crystal & space group & theory & remark & excess enthalpy over a mechanical mixture of C2/m HfZr7N8 and C2/m HfZr7C8 [meV/atom] \\
\hline
HfZr7C6N2 & C2/m & DFT-PBE & doubtful: it includes the strain energy of another functional's geometry & -43.89 \\